Simulation summary

| compound | case | theory | remark | result |
|---|---|---|---|---|
| α-cristobalite SiO2(101) with 4.9 single silanols per nm² | C atom (in C6H21HfN3O4Ta; bonded to 3 H and N; one of 6 alike) of the adsorbed product of the step Ta-O-H* + Hf(NMe2)4 → Ta-O-Hf(NMe2)3* + HNMe2 (earlier: TaCl5 binds at O-H and loses Cl as HCl, then H2O replaces the grafted group's Cl with OH, releasing HCl (four times)), coverage 0.61 per nm² | HSE06 ΔSCF on r2SCAN+rVV10 geometries | not checked against measurements; the product may have lower forms | core-level shift of C 1s, referenced to C bonded to 3 H and N in isolated Hf(NMe2)4, mean of 8 such atoms -0.31 eV |
| bare monoclinic HfO2(001) | C atom (bonded to 3 H and Si; one of 5 alike) of intact adsorbed SiMe3(NHSiMe3), coverage 0.95 per nm² | PBEsol ΔSCF on r2SCAN+rVV10 geometries | not checked against measurements; the surface is metastable, as it has a lower form; at best metastable, as a reacted form is lower; a bond of the surface opens | core-level C 1s binding-energy shift (relative to C bonded to 3 H and Si in gaseous SiMe3(NHSiMe3)) -0.02 eV |